Calculations on trigonal Y<sub>3</sub>Pd<sub>2</sub>Zn (space group P-3m1) with r²SCAN yield an absorption cross section per particle volume (C<sub>abs</sub>/V) for a small sphere immersed in water, 400 to 700 nm of 30 μm²/μm³ and an absorption cross section per particle volume (C<sub>abs</sub>/V) for a small sphere immersed in water, 700 to 1350 nm of 8.1 μm²/μm³.